Computed values

crystal  system  functional  remark  most stable coverage by energy per molecule (among 2.33, 3.11 and 4.66) [molecules/nm²]
bare rutile SnO2(110)  ordered monolayer of the phosphonic acid C11H25O3P (R-PO(OH)2 → RPO3H* + H*, R = undecyl, H* on a surface anion)  rev-vdW-DF2  this kind of calculation missed its lab check; sensitive to the slab's thickness; at one density or more, not every molecule is bonded to the surface; at one density or more, a proton has passed between the heads, so the equation gives their average form; at one density or more, protons moved, so the layer isn't quite the equation's product  2.33